Simulation summary

Within harmonic transition-state theory on optB88-vdW//rev-vdW-DF2, splitting of chemisorbed Mo(OH) into a molybdenum adatom and adsorbed OH on Mo(321) (remark: the same calculation in rev-vdW-DF2 missed its lab check on barriers) is found to have a log10(k_f/s⁻¹) at 200 °C of 8.0, a log10(k_f/s⁻¹) at 300 °C of 8.9, a log10(k_f/s⁻¹) at 400 °C of 9.5 and a common logarithm of the rate constant of the back reaction in s⁻¹ per site, at 300 °C and unit coverages of 6.6.
Within harmonic transition-state theory on r²SCAN+rVV10//rev-vdW-DF2, the elementary step BH2F* + * → BH2* + F* on Ru(0001) (remark: the same calculation in rev-vdW-DF2 missed its lab check on barriers; a bond is so stretched that an adsorbate may be little more than its pieces) is found to have a log10(k_f/s⁻¹) at 200 °C of -2.5, a log10(k_f/s⁻¹) at 300 °C of 0.0 and a log10(k_f/s⁻¹) at 400 °C of 1.9.